At the hybrid DFT (HSE06) level, the V_N–C_N complex in h-BN (at the measured lattice, charge +1, spin 1/2, about Cs symmetry, nucleus: B with 2 N at 1.43 to 1.44 Å and 1 C at 1.51 Å, 1.51 Å from the atom with the most spin) shows a ¹¹B quadrupolar coupling constant C_Q of 4.18 MHz, an EFG asymmetry parameter η of 0.27, an integrated spin magnetization in the atom's Voronoi volume of 0.027 electrons and a s-projected spin magnetization within the atom's PAW sphere of -0.004 electrons.
At the DFT (r2SCAN) level, vacancy-mediated In diffusion in Ni2Si [Pnma] (at a Ni lattice site with a paired Ni vacancy, cell axes ordered b < a < c) shows a q_Bader(In) at the transition state of 0.64 e, an In magnetic moment at the saddle point of 0 μ_B, a transition-state relaxation volume of 11.5 Å³, a d_min(In-Ni) at the TS of 2.55 Å and a d_min(In-Si) at the TS of 2.57 Å.
According to LAK on r²SCAN geometries, an O atom (neighbours Ga at 1.81 Å (which has 3 O), Ga at 1.96 Å (4 O), Zn at 2.11 Å (6 O); 2.78 Å from the defect) at an O vacancy (charge +1; the missing O was bonded to 3 Ga; nearest metals Ga at 1.5 Å, Ga at 1.7 Å, Ga at 3.0 Å, Ga at 3.2 Å and Ga at 3.6 Å) in amorphous gallium-zinc oxide (5:1 Ga:Zn) (remark: not checked against measurements; a learned potential made the glass; this form is never the stable one in HSE06) has a ¹⁷O Fermi contact term of -42.3 MHz, a ¹⁷O hyperfine tensor eigenvalue closest to zero of -30.0 MHz, a principal ¹⁷O HFCC (middle in magnitude) of -30.7 MHz and a principal value of A(¹⁷O) with the largest magnitude of -66.0 MHz.
According to RPBE ΔSCF on r²SCAN+rVV10 geometries, a surface Ti atom (bonded to 8 Si, and to F of the adsorbate; 0.1 Å above the adsorbate-free surface's top heavy atom; one of 2 alike) beside intact adsorbed TiF4 on clean C54 TiSi2(001) surface (at a coverage of 0.64/nm²) (remark: its lab check passed, but had no case like this; the thin slab distorts; the surface is metastable, as it has a lower form; its calibration, in a metal, may not carry over) has a Ti 2p3/2 core-level binding energy (CLBE, Fermi-level reference, aligned to one measured peak) of 454.25 eV.
At the DFT (r2SCAN) level, Cr at the coincidence interface of Rh(111) with Al-terminated α-Al2O3(0001) (substituting on the most compressed Rh site, one solute atom per 0.75 nm², matched at 3:1 surface cells, rotated by 30°, Al2O3 strained by -2.2% and -2.2%) (remark: not checked against measurements; an idealized interface, with no sites tried inside the Al2O3; the cell's two interfaces act on each other across the thin layer; the host has moments that may be an artifact) shows an E_seg relative to a substitutional site in bulk Rh (negative if bound) of -0.14 eV.
According to harmonic transition-state theory on optB88-vdW//rev-vdW-DF2, the reaction CH3CH2I* → C2H5* + I* on Mo(110) precovered with 8.9 Cl per nm² (1.12 nm² cell) (remark: the same calculation in rev-vdW-DF2 missed its lab check on clean surfaces' barriers; the barrier may be too high, as the path starts above the reactants' lowest state; the saddle is mainly another motion than the bond's breaking) has a decadic logarithm of the forward rate coefficient in s⁻¹ at 200 °C of -4.9, a decadic logarithm of the forward rate coefficient in s⁻¹ at 300 °C of -1.9, a decadic logarithm of the forward rate coefficient in s⁻¹ at 400 °C of 0.2 and a log₁₀ of the reaction probability per gas-surface collision at 300 °C, without blocking by the layer of -14.7.
At the r²SCAN+rVV10//rev-vdW-DF2 level, Hf(N(CH3)2)4 adsorbed on Si-terminated HfSi(210) (axes b < c < a) (remark: the same calculation in rev-vdW-DF2 missed its lab check) shows an adsorption energy, with more negative values meaning stronger binding of -3.09 eV and a formation energy relative to Hf(s), CH4(g), NH3(g) and H2(g) of 3.53 eV.
At the HSE06 ΔSCF on r²SCAN geometries level, a Ga atom (neighbours O at 1.82, 1.91, 1.91, 1.95 and 1.96 Å; nearest metal Ga at 2.87 Å) in amorphous indium-gallium oxide (1:5 In:Ga) (defect-free, melt-quenched sample 5) (remark: not checked against measurements; a learned potential made the glass) shows a ΔE_B(Ga 2p) with respect to the pristine-film Ga average of -0.41 eV.
According to r²SCAN+rVV10, antipolar orthorhombic Pbca HfO2 with a europium cation fraction of 6.25% and a compensating oxygen-vacancy concentration of 1.56% of O sites (σ = 0, single SQS configuration, Hf30Eu2O63) has an effective number of nearest neighbors of Eu of 6.9, a mean interatomic distance from Eu to its bonded neighbors of 2.325 Å, an effective number of nearest neighbors of Hf of 6.7, a mean interatomic distance from Hf to its bonded neighbors of 2.128 Å, an effective number of nearest neighbors of O of 3.4 and a mean interatomic distance from O to its bonded neighbors of 2.133 Å.
According to RPBE + harmonic transition-state theory on rescaled rev-vdW-DF2 geometries and vibrations, migration of the O atom from a deeper site toward the Si-terminated (011) surface of IrSi (lattice axes b < a < c, O coverage 10.2 nm⁻² (8 atoms per cell), most weakly bound adatom moved from its most stable site up to 2.15 Å deep to its most stable surface site, other adatoms remaining on the surface) (remark: not checked against measurements; the layer reconstructs the surface, and other reconstructions may be lower; a whole plane shifted sideways, so it may depend on the slab's size; the highest saddle may be that of a move along the surface; the saddle leads to a state with a displaced host atom) has a log10 k (k in s⁻¹) at 200 °C of -2.5, a log10 k (k in s⁻¹) at 300 °C of 0.2 and a log10 k (k in s⁻¹) at 400 °C of 2.1.
At the DLPNO-CCSD(T)/CBS//B3LYP-D4 plus ωB97M-V/SMD solvation level, the aqueous cleavage of the Mo-O bond of MoO2(OH)-OMoO2OH (a cluster model of MoO3) by F⁻ (3 further explicit waters, etchant at 1 mol/L, a path on which the metal first binds the new group) (remark: this method missed its lab check; the change with temperature is unreliable; the metal has fewer neighbors than in many solids, so may react far more easily than its film; the metal may hold too few waters; ωB97M-V's barriers on metals are below measured ones; forms with a further bridge, which can be much lower, were left out) shows a lg(k/s⁻¹) per bond from Eyring theory at 80 °C and c(etchant) = 1 mol/L of 4.8.
At the rev-vdW-DF2 level, the surface reaction NH3_ads → NH2_ads + H_ads on Rh(211) with 2.8 × 10¹⁴ cm⁻² of preadsorbed CH2CHCH2 (1.07 nm² surface supercell) (remark: not checked against measurements) shows a reaction energy relative to isolated adsorbed species, without coadsorbate interactions of -0.07 eV.
At the harmonic transition-state theory on r²SCAN+rVV10//rev-vdW-DF2 level, the decomposition of surface-bound NHN to surface-bound N2 and hydrogen adatom on Pt(111) (remark: the same calculation in rev-vdW-DF2 missed its lab check on barriers; the saddle is mainly another motion than the bond's breaking) shows a decadic logarithm of the forward rate coefficient in s⁻¹ at 200 °C of 4.9, a decadic logarithm of the forward rate coefficient in s⁻¹ at 300 °C of 6.5, a decadic logarithm of the forward rate coefficient in s⁻¹ at 400 °C of 7.6 and a base-10 logarithm of the per-site reverse rate constant in s⁻¹ at 300 °C and unit coverages of -5.5.
According to rev-vdW-DF2//r²SCAN+rVV10, the reaction C2H2(g) → C2H2* (addition to dangling bonds; one C atom bonds to each site) at the two atoms of one dimer (bare Ge and bare Ge) on chlorine-passivated (2×1) reconstruction of the germanium (001) surface, outside the reaction site (surface cell area 2.56 nm²) (remark: not checked against measurements) has a pre-reaction adsorption energy, negative when bound of -0.78 eV and an energy of reaction, from isolated reactants to product of -1.80 eV.
According to DFT (r2SCAN), Co replacing Ni at a (011) twin boundary in NiSi (MnP-type) (1.51 solute atoms/nm²) (remark: not checked against measurements; the solute's site lies off the boundary plane) has a segregation energy at the most favorable site relative to the corresponding bulk NiSi site, negative if segregating of -0.02 eV.
According to ωB97M-V with measured sublimation enthalpies and rev-vdW-DF2's formation energy of the solid, the reaction ScCp3(g) + SiHCl3(g) + 5/2 H2(g) → ScSi(s) + 3 CpH(g) + 3 HCl(g) (remark: this method missed its lab check) has a ΔH_r at 298 K of 3.89 eV.
According to DFT (r2SCAN), an In atom (bonded to 6 O; 3.94 Å from the defect) at an O vacancy holding two H (charge +2; as one H on metal and a hydroxyl; the missing O was bonded to 1 Ga and 3 Zn; nearest metals Zn at 1.9 Å, Zn at 2.0 Å, Zn at 2.3 Å, Ga at 3.1 Å and Zn at 3.4 Å) in amorphous In-Ga-Zn-O (In:Ga:Zn = 2:1:3) (remark: such values missed their lab check, which had only other elements; a learned potential made the glass) has a ¹¹⁵In C_Q of 143 MHz and an EFG asymmetry parameter η of 0.49.
According to PBEsol on HSE06 geometries, the V_O–Zr_La complex in A-type La2O3 (charge +2, spin 1/2, on the O site with 4 La at a mean 2.39 Å, about C3v symmetry, nucleus: Zr with 6 O at 2.14 to 2.18 Å, part of the defect, 4.04 Å from the atom with the most spin) (remark: hardly checked against measurements for such a metal; the isotropic part is numerically unsure by about 3 MHz; the isotropic part lacks core polarization) has an isotropic ⁹¹Zr HFCC of 0.06 MHz.
At the rev-vdW-DF2 level, a single rhodium solute atom on a substitutional site 1.8 Å below the (100) surface of iridium (remark: the real surface reconstructs, unlike this one) shows a h_Rh above the clean-surface top atomic plane of -1.84 Å, a Rh off-centering distance of 0.02 Å, a nearest Rh–Ir separation of 2.65 Å, a Bader charge of the rhodium atom of 0.16 e and a maximum relaxation distance of any host atom of 0.02 Å.
At the rev-vdW-DF2//r²SCAN+rVV10 level, the clean Nb(110) surface after uptake of 3.3 F atoms/nm² (surface unit cell of 0.92 nm²) (remark: r2SCAN+rVV10 missed its lab check on level shifts) shows a WF of 4.58 eV and a shift in work function (ΔΦ) caused by the surface modification of -0.14 eV.
At the CCSD(T)//ωB97X-D3(BJ) level, the gas-phase dissociative ionization e⁻ + MoO2Cl2(OH2) → MoO2Cl(OH2)⁺ + Cl + 2 e⁻ (remark: not checked against measurements; some of this molecule's thresholds have a large triples correction) shows a thermochemical reaction threshold ΔE(0 K) of 11.30 eV.
At the G0W0@ωB97X-D3(BJ)//ωB97X-D3(BJ) level, gaseous ZnMe(CF3) (name: methyl(trifluoromethyl)zinc) (remark: not checked against measurements) shows an electron binding energy of occupied level 14, numbered downward from the highest with degenerate levels taken together of 39.8 eV.
According to binary-encounter-Bethe (BEB) theory on Hartree-Fock orbitals with an ωB97M-V threshold, gaseous SnCl4(thf) (name: tetrachloro(tetrahydrofuran)tin) (remark: this method missed its lab check) has a maximum total electron-impact ionization cross section of 25.8 Å².
At the hybrid DFT (HSE06) level, the Y_Hf–C_O complex in monoclinic HfO2 [P2_1/c] (S = 1/2 center of charge +2 and roughly C1 symmetry, on the O site coordinated by 3 Hf at 2.08 Å on average) shows a total carbon spin population of 0.54 electrons, a total hafnium spin population of 0.17 electrons, a total oxygen spin population of 0.29 electrons and a total yttrium spin population of 0.00 electrons.
According to PBEsol on r²SCAN geometries, Sn substituted at the Ir position in non-crystalline Ir45Ta55 (averaged over sites) (remark: the same calculation in r2SCAN missed its lab check; a learned potential made the glass; only 2 sites gave a value; sites were chosen for an easy hop of the host's atom) has a vacancy-mechanism activation energy referenced to Ir self-diffusion, ΔE_m − E_b with E_b positive for attraction of -0.76 eV.
At the hybrid DFT (HSE06) level, interstitial H near the interface of Si3N4 on the polar faces of GaN (5.0 Å into the amorphous Si3N4 from interface 1, the Ga face, (0001), of GaN against Si3N4, bonded to 1 N at charge +1, bonded to 1 Si at charge -1) (remark: one site in one model; shallow levels aren't counted; its depth differs with its charge) shows a charge state with minimum formation energy at the GaN VBM of 1 e and a stable charge state at the CBM of GaN of -1 e.
At the DFT (r2SCAN) level, a Zn atom (bonded to 4 O; 3.84 Å from the defect) at interstitial H (charge -1; as a hydroxyl; nearest metals Zn at 2.5 Å, Zn at 2.5 Å, Zn at 2.6 Å, Zn at 2.6 Å and Zn at 2.9 Å) in amorphous gallium-zinc oxide (1:5 Ga:Zn) (remark: not checked against measurements; a learned potential made the glass; it may ionize in a larger cell; metals trap two of the electrons, and in HSE06 such forms are almost never as stable as charge +1; includes a lasting rearrangement of the glass; without the cell's charged background, about 0.2 eV higher per unit of positive charge; with the core hole its sign may differ) shows an initial-state Zn 1s core-level shift (CLS) from the mean Zn binding energy in the defect-free film of -0.29 eV and an initial-state chemical shift of the Zn 1s XPS binding energy from the same atom's defect-free value of -0.18 eV.
At the DD-PBE0 on HSE06 geometries level, the S_C–N_C complex in diamond (C) (charge +2, spin 1/2, about C3v symmetry, nucleus: C with 4 C at 1.52 to 1.55 Å, 4.26 Å from the atom with the most spin, mean of 3 alike) shows an isotropic ¹³C hyperfine coupling constant of 15.6 MHz, an anisotropic ¹³C HFC A_aniso (A∥ = A_iso + 2A_aniso) of 2.21 MHz and an integrated spin magnetization in the atom's Voronoi volume of 0.019 electrons.
At the DFT-PBEsol level, wurtzite AlN with 16.7% Mg and 16.7% Ti on the cation sublattice ((0001) film, -3% biaxial strain, Al32Mg8Ti8N48 SQS cell, homogeneous polarization switching via the h-BN-like structure) (remark: not checked against measurements) shows a ferroelectric switching energy barrier of 460.6 meV per formula unit, a relative energy of the reversed state (initial state = 0, dopants not redistributed) of -0.8 meV per formula unit and a P_s = ΔP/2 along the c axis of 139.6 μC/cm2.
At the r²SCAN+rVV10 level, one NO molecule in vitreous TiSi2O6 (static, min.-energy site, 1 cell, d(center–nearest atom) = 2.92 Å in pristine glass, min. contact d(N···O) = 2.69 Å) (remark: a learned potential made the glass; the search can miss sites where the gas takes an electron or reacts) shows a molecular Bader charge of -0.01 e, a fraction of the free-molecule spin retained on the molecule of 0.96, an intramolecular bond length of 1.164 Å, a displacement of the most displaced atom of the amorphous host of 0.03 Å and a glass deformation energy E_def of 0.00 eV.
According to DFT (r2SCAN), Si on Hf's site next to Si on Hf's site in HfZrO4 [Pc] (polar orthorhombic phase, Hf and Zr in alternate (001) planes, charge 0, C1 symmetry, local vibrational mode: the 3rd highest of 3 found about its light atoms, mostly of atoms other than the defect's Si and Si) (remark: may lie within the host's longitudinal optical band) has a normalized kinetic energy distribution (KED) weight in the mode for a neighboring O atom 1.76 Å away from the defect's Si of 0.03 and a fraction of the mode's kinetic energy on the defect Si atom that is farther from its nearest O of 0.03.
At the RPBE on r²SCAN geometries level, one impact of a neutral 25 eV Ar atom on SiO2 α-quartz (0001) with 9.7 geminal Si–OH per nm², following replacement of 6.3 OH per nm² with Cl (perpendicular incidence, path 1.52 Å from Cl lying 0.7 Å above the top and 1.33 Å from O lying 2.2 Å below the top, slab temperature 0 K, at the time of largest force on the projectile) (remark: not checked against measurements; one trajectory, not a mean) shows a potential energy with respect to the substrate at rest and the projectile at infinite separation of 11.19 eV.